Simulation summary

When the (10-11) surface plane of TiCr2Ag2Se6 in #162 (8.3 Å film) is calculated with MACE-MPA-0 (machine-learned potential), the surface energy σ is 0.29 J/m2.
When the (0 1 0) surface plane of Pb2RuKO6 in #14 (9.4 Å film) is calculated with MACE-MPA-0 (machine-learned potential) (remark: doubtful), the surface energy σ is 0.28 J/m2.
We ran GAM on the (10-10) surface plane of TaBaSe3 in #194 (6.1 Å film) (remark: doubtful: it includes the strain energy of another functional's geometry) and found that its surface energy σ is 0.18 J/m2.
When the (1 1 0) surface plane of Rh8Nb in #139 (11.4 Å film) is calculated with DFT-r2SCAN, the surface energy σ is 2.45 J/m2.
When the (11-20) surface plane of Sn2AuNi2 in #156 (4.3 Å film) is calculated with SevenNet-0 (machine-learned potential), the surface energy σ is 0.75 J/m2.
We ran MEAM (force field) on the (0 1 0) surface plane of CoFe2Mn2 in #69 (5.9 Å film) and found that its surface energy σ is 2.00 J/m2.
When the (1 1 0) surface plane of Ni3Co in #123 (5.2 Å film) is calculated with DFT-PBEsol, the surface energy σ is 2.76 J/m2.
We ran DFT-PBEsol on the (10-10) surface plane of Zn2MgF6 in #162 (13.3 Å film) and found that its surface energy σ is 0.73 J/m2.
When the (10-10) surface of MoCr2 in P63/mmc (8.2 Å film) is calculated with DFT-r2SCAN, the surface energy σ is 3.17 J/m2.
We ran DFT-PBEsol on the (0 0 1) surface plane of Co5Se8 in #216 (4.8 Å film) and found that its surface energy σ is 0.35 J/m2.
We ran DFT-HSE06 on the (0001) surface plane of Cu3Zr in #194 (10.4 Å film) (remark: doubtful: it includes the strain energy of another functional's geometry) and found that its surface energy σ is 1.70 J/m2.
We ran DFT-HSE06 on the (100) surface of MoAl in P4/nmm (9.6 Å film) (remark: doubtful: it includes the strain energy of another functional's geometry) and found that its surface energy σ is 2.77 J/m2.